{"compound": "Hg2Ca2AsSb", "space_group": "#99", "method": "rVV10", "calculated band gap E_g [eV]": 0.00}
{"compound": "MgCdSSe", "space_group": "#25", "system": "+1% uniaxial strain along [010]", "method": "HSE06@PBE", "calculated band gap E_g [eV]": 2.54}
{"compound": "CdBi4Te7", "space_group": "#164", "method": "revPBE", "calculated band gap E_g [eV]": 0.37}
{"compound": "Ta2V3CN4", "space_group": "#38", "method": "PBE", "calculated band gap E_g [eV]": 0.00}
{"compound": "AsSbSeTe2", "space_group": "#8", "method": "HSE06", "calculated band gap E_g [eV]": 0.22}
{"compound": "tin(IV) selenide", "system": "two-dimensional (2D) nanosheet", "method": "HSE06", "calculated band gap E_g [eV]": 1.41}
{"compound": "VSnSe4", "space_group": "#164", "system": "-1% uniaxial strain along [11-20]", "method": "PBE+D3(BJ)", "calculated band gap E_g [eV]": 0.00}
{"compound": "Li5AgO2S", "space_group": "#123", "system": "+1.5% uniaxial strain along [100], other dimensions held", "method": "r2SCAN", "calculated band gap E_g [eV]": 2.76}